Simulation summary

Formula & Method & Remark & Result \\
\hline
a single Co adatom at an A step (with a square microfacet) of Al(111) & PBEsol & the same calculation in r2SCAN+rVV10 missed its lab check on barriers; the adatom is metastable, as it's lower once it enters or rearranges the surface & hopping activation energy on the upper side of the step, on the terrace 0.233 eV; diffusion barrier for hopping along the lower step edge 0.955 eV; activation energy for hopping down over the step edge, starting at the upper edge 1.201 eV; excess energy of the hop-down transition state over the terrace-hop transition state 0.968 eV; E$_{ex}$ for descent of the step (from the upper edge) 0.261 eV; Ehrlich–Schwoebel barrier for exchange (step-descent saddle energy minus terrace saddle energy) 0.028 eV \\
W adatom at a close-packed Ag(100) step & RPBE & the same calculation in r2SCAN+rVV10 missed its lab check on barriers; the adatom is metastable, as it's lower once it enters or rearranges the surface & hopping activation energy on the upper side of the step, on the terrace 0.321 eV; diffusion barrier for hopping along the lower step edge 0.383 eV; activation energy for hopping down over the step edge, starting at the upper edge 0.762 eV; excess energy of the hop-down transition state over the terrace-hop transition state 0.482 eV; E$_{ex}$ for descent of the step (from the upper edge) 0.237 eV; Ehrlich–Schwoebel barrier for exchange (step-descent saddle energy minus terrace saddle energy) -0.043 eV \\
Mo adatom at a close-packed Ir(100) step & r2SCAN+rVV10 & this method missed its lab check on barriers & hopping activation energy on the upper side of the step, on the terrace 1.359 eV; diffusion barrier for hopping along the lower step edge 1.146 eV; activation energy for hopping down over the step edge, starting at the upper edge 1.767 eV; excess energy of the hop-down transition state over the terrace-hop transition state 0.693 eV; E$_{ex}$ for descent of the step (from the upper edge) 1.109 eV; Ehrlich–Schwoebel barrier for exchange (step-descent saddle energy minus terrace saddle energy) 0.035 eV \\
single Rh adatom at an A-type step on Rh(111) with 50% Al in the edge row, at every other site & r2SCAN+rVV10 & this method missed its lab check on barriers; the slab's magnetism may be an artefact; the added element's arrangement is assumed & hopping activation energy on the upper side of the step, on the terrace 0.138 eV; diffusion barrier for hopping along the lower step edge 0.804 eV; activation energy for hopping down over the step edge, starting at the upper edge 0.803 eV; excess energy of the hop-down transition state over the terrace-hop transition state 0.426 eV; E$_{ex}$ for descent of the step (from the upper edge) 0.242 eV; Ehrlich–Schwoebel barrier for exchange (step-descent saddle energy minus terrace saddle energy) -0.136 eV \\
a single Ag adatom at a close-packed step of W(110) & RPBE & the same calculation in r2SCAN+rVV10 missed its lab check on barriers & hopping activation energy on the upper side of the step, on the terrace 0.148 eV; diffusion barrier for hopping along the lower step edge 0.182 eV; activation energy for hopping down over the step edge, starting at the upper edge 0.276 eV; excess energy of the hop-down transition state over the terrace-hop transition state 0.159 eV \\
single Ru adatom at a type-A step edge (square microfacet) of Ru(0001) with every third edge atom replaced by Al & PBEsol & the same calculation in r2SCAN+rVV10 missed its lab check on barriers; the added element's arrangement is assumed & hopping activation energy on the upper side of the step, on the terrace 0.795 eV; diffusion barrier for hopping along the lower step edge 1.563 eV; activation energy for hopping down over the step edge, starting at the upper edge 1.068 eV; excess energy of the hop-down transition state over the terrace-hop transition state 0.489 eV; E$_{ex}$ for descent of the step (from the upper edge) 0.496 eV; Ehrlich–Schwoebel barrier for exchange (step-descent saddle energy minus terrace saddle energy) -0.083 eV \\
single Ru adatom at an A step (with a square microfacet) of fcc Co(111) & RPBE & the same calculation in r2SCAN+rVV10 missed its lab check on barriers & hopping activation energy on the upper side of the step, on the terrace 0.072 eV; diffusion barrier for hopping along the lower step edge 0.260 eV; activation energy for hopping down over the step edge, starting at the upper edge 0.783 eV; excess energy of the hop-down transition state over the terrace-hop transition state 0.841 eV; E$_{ex}$ for descent of the step (from the upper edge) 0.192 eV; Ehrlich–Schwoebel barrier for exchange (step-descent saddle energy minus terrace saddle energy) 0.250 eV \\
Mo/Au(111) (single adatom, B step, triangular microfacet) & RPBE & the same calculation in r2SCAN+rVV10 missed its lab check on barriers; the adatom is metastable, as it's lower once it enters or rearranges the surface & hopping activation energy on the upper side of the step, on the terrace 0.104 eV \\
Rh/Cu(111) (single adatom, B step, triangular microfacet) & PBEsol & the same calculation in r2SCAN+rVV10 missed its lab check on barriers; the adatom is metastable, as it's lower once it enters or rearranges the surface & hopping activation energy on the upper side of the step, on the terrace 0.071 eV; diffusion barrier for hopping along the lower step edge 0.441 eV; activation energy for hopping down over the step edge, starting at the upper edge 1.038 eV; excess energy of the hop-down transition state over the terrace-hop transition state 0.900 eV; E$_{ex}$ for descent of the step (from the upper edge) 0.013 eV; Ehrlich–Schwoebel barrier for exchange (step-descent saddle energy minus terrace saddle energy) -0.126 eV \\
Al adatom at a close-packed Mo(110) step & RPBE & the same calculation in r2SCAN+rVV10 missed its lab check on barriers & hopping activation energy on the upper side of the step, on the terrace 0.455 eV; diffusion barrier for hopping along the lower step edge 0.446 eV; activation energy for hopping down over the step edge, starting at the upper edge 0.886 eV; excess energy of the hop-down transition state over the terrace-hop transition state 0.591 eV; E$_{ex}$ for descent of the step (from the upper edge) 0.997 eV; Ehrlich–Schwoebel barrier for exchange (step-descent saddle energy minus terrace saddle energy) 0.703 eV \\
Ru/Pt(111) (single adatom, B step, triangular microfacet) & RPBE & the same calculation in r2SCAN+rVV10 missed its lab check on barriers & hopping activation energy on the upper side of the step, on the terrace 0.204 eV; diffusion barrier for hopping along the lower step edge 0.553 eV; activation energy for hopping down over the step edge, starting at the upper edge 0.561 eV; excess energy of the hop-down transition state over the terrace-hop transition state 0.285 eV; E$_{ex}$ for descent of the step (from the upper edge) 0.331 eV; Ehrlich–Schwoebel barrier for exchange (step-descent saddle energy minus terrace saddle energy) 0.055 eV \\